Calculated properties

Compound & Symmetry & Case & Method & Remark & Result \\
\hline
Ga$_{2}$Al$_{3}$PSb$_{4}$ & R3m, no. 160 & - & r²SCAN & without LO-TO splitting & highest Γ-point phonon frequency 419 cm⁻¹ \\
Ba$_{4}$RhAsBrCl & P2/m, no. 10 & under uniaxial strain of +2% in the [010] direction & r²SCAN & - & distance from rhodium to the furthest atom in its first coordination sphere 3.146 Å; ⟨ε$_{⊥}$⟩ -0.604 % \\
Li$_{2}$TiCl$_{6}$ & R$\bar{3}$, no. 148 & - & rev-vdW-DF2 & without LO-TO splitting & highest Γ-point phonon frequency 379 cm⁻¹ \\
BaCaSe$_{2}$ & P4/mmm, no. 123 & - & LDA & - & E$_{mix}$ (ref. BaSe and CaSe, both Fm$\bar{3}$m) 119.6 meV per atom \\
GaGeP & P3m1 & +4.5% shear strain between [0001] and [11-20] & LDA & - & E$_{strained}$ − E$_{unstrained}$ 6.436 meV per atom; shear stress σ$_{s}$ 2.241 GPa \\
Ga$_{2}$Al$_{4}$PNAs$_{4}$ & Cm, no. 8 & - & PBEsol & - & bulk modulus B 83 GPa \\
wurtzite AlP & P6$_{3}$mc, no. 186 & - & PET-OMat-S (machine-learned potential) & - & mean atomic volume 21 A^3/atom \\
Ru$_{5}$Pt$_{3}$ & Amm2, no. 38 & - & PBEsol & - & lowest Γ-point phonon frequency excluding acoustic modes (imaginary reported as negative) 87.12 cm⁻¹; λ$_{e}$-ph 0.569; electronic MFP λ$_{e}$ (T = 300 K) 3.353 nm \\